Ba8SbP4 (F-43m) was studied in r²SCAN+rVV10 (remark: elastically unstable), where its ρ equals 3.61 g/cm3.